Simulation summary

[hybrid DFT (HSE06)] Ta4NbW11 (P-4m2), neutral Ta vacancy (next to 8 W), 32-atom cell, from the pure elements (remark: doubtful: it includes the strain energy of another functional's geometry): formation energy E_f = 5.09 eV